Computed values

L21 Co2TaAl by r2SCAN => modulus of rigidity (G) 121 GPa, Young modulus 305 GPa
L12 HfAl3 (space group Pm-3m) by r2SCAN => mean atomic volume 16.8 Å3/atom
Fe3GaSn2 (space group P6/mmm) by r2SCAN => surface energy of the most stable facet and termination 0.38 J/m2, work function Φ for the most stable facet and termination 4.40 eV
ThWB4 (space group Cmmm) by r²SCAN+rVV10 => mass density 11.23 g cm⁻³, E_hull (compound itself excluded from the hull) -16 meV/atom, cohesive energy 7.23 eV/atom, density of states at the Fermi energy 0.32 per eV per atom; vs experimental value: density = 11.25 g/cm³ (X-ray density, X-ray diffraction)
Hf4NbN4 (space group I4/m), (310) surface plane by r2SCAN => E_vac − E_F 2.72 eV
CuCrTeO6 (space group Pnn2) by r²SCAN+U => formation energy -1.35 eV/atom
ZnAlSbS (space group R3m) by HSE06 => computed direct gap E_g^dir 0.66 eV
Ti3VO8 (space group C222) by r²SCAN+U => mass density 3.90 g cm⁻³, E_hull (compound itself excluded from the hull) 109 meV/atom
Sr2Sn3O8 (space group C2/m) by r2SCAN => mass density 5.64 g cm⁻³, cohesive energy 5.10 eV/atom
In2(TeO3)3 (space group Pnma) by HSE06 => computed E_gap 4.34 eV
delta-phase Lu4Hf3O12 by r2SCAN => modulus of rigidity (G) 95 GPa, Young modulus 240 GPa
La10Se19 (space group P42/n) by r²SCAN+rVV10 => modulus of rigidity (G) 38 GPa, Young modulus 97 GPa
Ir3Si5 (space group P21/c), Al(i) defect by r²SCAN, against HSE06's band edges => trap depth of the deepest defect level, relative to the nearest band edge 0.65 eV
BiV47N24 (space group Cm) by r2SCAN => modulus of rigidity (G) 141 GPa, Young modulus 361 GPa
Ba3Al2Si3 (space group Cmcm) by r2SCAN => mean atomic volume 28.3 Å3/atom
YAuSn (space group P63mc) by r²SCAN+rVV10 => compression modulus 91 GPa